DFT results

* USbAsO₆ in C2/m, 2 + 2 superlattice: HISS+SOC calculated bandgap 2.94 eV
* titanium cobalt silicide TiCoSi in Pnma: HSEsol calculated bandgap 0.00 eV
* Ge2STe in Pm: HSE06 calculated bandgap 0.34 eV
* TiSnS4 in Imma, 1 + 1 superlattice: mTASK calculated bandgap 0.86 eV
* Hf₃Ti₃Al₂ intermetallic in P2₁/m, 2 + 2 superlattice: rMS-RPBEl calculated bandgap 0.00 eV
* SrPdAu₄ intermetallic in P6̄m2: PBEsol calculated bandgap 0.00 eV
* rhenium molybdenum boride ReMoB₂ in I4̄m2, 1 + 1 superlattice: r2SCAN calculated bandgap 0.00 eV
* scandium cobalt iridium boride Sc₂Co₃Ir₃B₄ in P6/mmm, 1 + 1 superlattice: PBEsol+DMFT calculated bandgap 0.00 eV
* aluminum sulfide AlS in I4/mmm: HSE06 calculated bandgap 1.23 eV
* Zr₂TeSe in Pmc2₁, 1 + 1 superlattice: HSE06 calculated bandgap 0.00 eV
* ZrTiCo₄ intermetallic in F4̄3m: HSE06 calculated bandgap 0.00 eV
* gamma'-MoC in P6₃/mmc: rSCAN calculated bandgap 0.00 eV; vs expt.: MoC (NaCl type, Fm-3m): band gap = 0 eV (a metal, no gap)